Simulation summary

Compound & Symmetry & System & Functional & Remark & Result \\
\hline
monoclinic O₂Zr & - & lanthanum–niobium complex (La_Zr–Nb_Zr), charge 0, atom: Nb with 7 O at 1.88 to 2.26 Å, part of the defect & r2SCAN ΔSCF & such values missed their lab check, which had only other elements & Nb 3d XPS chemical shift vs. Nb on the Zr site (q = +1) -0.29 eV; initial-state component of the Nb 3d XPS chemical shift, referenced to niobium substituting for zirconium in the +1 charge state -0.32 eV; final-state component of the Nb 3d CLS (vs. Nb_Zr with q = +1) 0.03 eV \\
bare Al(111) surface & - & C atom (in C5H5Co; bonded to H, 2 C and Co; one of 5 alike) of the adsorbed product of the step CoCp2 → Co(C5H5)* + C5H5*, coverage 0.91 per nm² & r2SCAN on r2SCAN+rVV10 geometries & the product may have lower forms & net Bader charge of the carbon atom in the ground state -0.14 e; final-state partial charge on C from Bader analysis, including the charge of the core hole -1.25 e; adsorbate Bader electron gain in the core-hole state (overstates charge transfer) 0.72; initial-state C 1s CLS range over like atoms (max − min) 0.08 eV \\
an O vacancy with added H near the interface of amorphous Al2O3 on β-Ga2O3(-201) & - & 3.1 Å into the amorphous Al2O3 from interface 1 & DFT-HSE06 & one site in one model; a metastable level; the passivant doesn't stay bonded at the defect; this method missed its lab check & ε(+2/+1) above the β-Ga₂O₃ valence band maximum 1.61 eV \\
amorphous oxide of Ga and Zn in the atomic ratio 2:1 & - & O atom (neighbours Ga at 1.90 Å (which has 4 O), Zn at 1.98 Å (4 O), Zn at 2.05 Å (4 O), Zn at 2.10 Å (4 O); 1.75 Å from the defect) at an O vacancy (charge +2; the missing O was bonded to 2 Ga and 2 Zn; nearest metals Ga at 1.8 Å, Zn at 2.3 Å, Zn at 2.6 Å, Ga at 2.6 Å and Zn at 3.0 Å) & LAK with a full core hole on r2SCAN geometries & such values missed their lab check; a learned potential made the glass; includes a lasting rearrangement of the glass & O K-edge NEXAFS onset shift referenced to the same atom without the defect 0.45 eV; O K-edge XAS spectral centroid relative to that of the same atom in the absence of the defect -0.64 eV \\
CSi & P6₃mc & substitutional Nb on the Si site at the Si-core 90° Shockley partial in the basal plane, 4H polytype, Burgers vector 1/3⟨1-100⟩, line along ⟨11-20⟩, glide plane (0001), core structure: glide set, with the double-period reconstruction, one defect per 12.3 Å of line & dielectric-dependent r2SCAN hybrid on r2SCAN geometries & the same calculation in r2SCAN missed its lab check in Si & segregation energy to the dislocation for charge state +1, sign chosen so that positive means attraction 1.05 eV \\
clean β-Ga₂O₃ (010) surface after reconstruction & - & recoil ejection of Ga from the surface, kick 50° from the outward normal at a random open azimuth to the Ga atom, which has 4 Ga-O bonds to the surface and lies 0.29 Å below the highest atom, 1.37 nm² cell at 0 K, one trajectory after a recoil of 20.55 eV & r2SCAN molecular dynamics & - & displacement of Ga along the outward surface normal after 11.1 fs 0.52 Å; displacement of Ga along the outward surface normal after 23.45 fs 1.06 Å; displacement of Ga along the outward surface normal after 35.25 fs 1.51 Å; displacement of Ga along the outward surface normal after 49.18 fs 2.01 Å; displacement of Ga along the outward surface normal after 65.44 fs 2.55 Å; displacement of Ga along the outward surface normal after 80.62 fs 3.01 Å \\
the gas-phase dissociative electron attachment e⁻ + GaCl2(hmds) → GaCl(hmds) + Cl⁻ & - & hmds: bis(trimethylsilyl)amido & B2GP-PLYP-D3(BJ)//ωB97X-D3(BJ) & not checked against measurements & thermodynamic threshold energy at 0 K 0.80 eV \\
complexation equilibrium [Au(C₂H₅NO₂)(OH)(H₂O)₂]²⁺ + C₂H₄NO₂⁻ ⇌ [Au(C₂H₄NO₂)₂]⁺ + 3 H₂O in water & - & ligand, in any protonation state: glycinate & r2SCAN-D4/SMD//B3LYP-D4 with 12 explicit outer waters & the same calculation in ωB97M-V/SMD missed its lab check; the method's mean absolute error on like measurements is 2.9 log units; a structure keeps a stray imaginary mode & log10 K_assoc at T = 25 °C 14.9 \\
BN & F-43m & Pt on B's site & DFT-r2SCAN & - & QTAIM charge of the Pt atom with the defect in the +3 charge state 1.27 e; QTAIM charge of the Pt atom with the defect in the +2 charge state 1.15 e; QTAIM charge of the Pt atom with the defect in the 0 charge state 0.83 e; QTAIM charge of the Pt atom with the defect in the -1 charge state 0.59 e; QTAIM charge of the Pt atom with the defect in the -2 charge state 0.32 e; QTAIM charge of the Pt atom with the defect in the -3 charge state 0.05 e \\
borosilicate glass (Si₃₀B₈O₇₂ model, Si:B = 15:4) & - & one He atom, at one cell's lowest site, centred 3.18 Å from the nearest atom of the undisturbed glass, closest contact He to O 3.19 Å & PBE0-D3(BJ) on r2SCAN+rVV10 geometries & not checked against measurements; the glass is a bond-switching model & E_sol (vs. free gas, < 0 if bound) -0.06 eV \\
interstitial oxygen near the interface between SiO₂ and Si(111) & - & 2.9 Å into the amorphous SiO2 from interface 1, bonded to 1 O + 1 Si at charge 0, bonded to 2 Si at charge -2 & DFT-HSE06 & one site in one model; one charge is only metastable; includes a wider rearrangement of the stack; this method missed its lab check; includes rebonding & configuration coordinate displacement ΔQ for the -1/-2 transition 17.3 amu^½ Å \\
aqueous cleavage of the Si-O bond of Si(NH2)3-OSiH3 (a cluster model of silicon oxynitride) by HO2⁻ (keeping its O-O bond) & - & 3 further explicit waters, etchant at 1 mol/L, associative path & ωB97M-V/SMD//B3LYP-D4 & this method missed its lab check; the change with temperature is unreliable; probably overstates the barrier, as another protonated group would leave first & maximum Gibbs energy rise from the reactants or any minimum to a later transition state at 80 °C 68.7 kJ/mol; base-10 logarithm of the per-bond Eyring rate in s⁻¹ at 80 °C and an etchant concentration of 1 mol L⁻¹ 2.7 \\
reaction AlI3* → AlI2* + I* on Al-terminated θ-CuAl2(001) precovered with 2.2 dmap per nm² & - & 1.83 nm² cell, dmap: 1-dimethylamino-2-propoxide & harmonic transition-state theory on optB88-vdW//rev-vdW-DF2 & the same calculation in rev-vdW-DF2 missed its lab check on clean surfaces' barriers; the surface itself rearranges; may be too fast, as any rise to the separated fragments isn't counted & log10 kf(200 °C) in s⁻¹ 11.1; log10 kf(300 °C) in s⁻¹ 11.4; log10 kf(400 °C) in s⁻¹ 11.6 \\
gas-phase GeH₄ activation by Rh(acac)(CO) via oxidative addition to form RhH(GeH₃)(acac)(CO) & - & acac: acetylacetonate & ωB97M-V//ωB97X-D3(BJ) & this method missed its lab check on transition metals' reaction enthalpies & H(products) − H(reactants) at 298 K -149.5 kJ/mol; reaction free energy ΔG at 100 °C and 1 bar -95.7 kJ/mol; reaction free energy ΔG at 200 °C and 1 bar -80.8 kJ/mol; reaction free energy ΔG at 300 °C and 1 bar -66.0 kJ/mol; reaction free energy ΔG at 400 °C and 1 bar -51.3 kJ/mol \\
ordered Hf₀.₅Zr₀.₅O₂ & Pc & silicon–tantalum complex (Si_Hf–Ta_Hf), polar orthorhombic phase, Hf and Zr in alternate (001) planes, charge +1, C1 symmetry & HSE06 at r2SCAN's lattice & - & average Si–O bond length over 4 bonds to the defect Si 1.662 Å \\
amorphous In-Ga oxide (In:Ga = 1:1) & - & O atom (bonded to 3 In; 3.47 Å from the defect) at an O vacancy with one H 2.4 Å away (charge -1; as H on metal; the missing O was bonded to 1 In and 2 Ga; the metals nearest to the vacant site are Ga at 1.3 Å, In at 1.9 Å, Ga at 2.2 Å, Ga at 3.6 Å and In at 3.6 Å) & DFT-r2SCAN & not checked against measurements; a learned potential made the glass; metals trap two of the electrons, and in HSE06 such forms are almost never as stable as charge +1; without the cell's charged background, about 0.2 eV higher per unit of positive charge; with the core hole its sign may differ & O 1s BE shift (initial state only) vs. mean O BE of the defect-free film -0.39 eV; initial-state O 1s core-level binding energy shift relative to the same atom in the defect-free structure -0.10 eV \\